crystal; space group; theory; theoretical band-gap energy [eV]
wolframite-type ScTaO4; P2/c; M06-HF; 12.83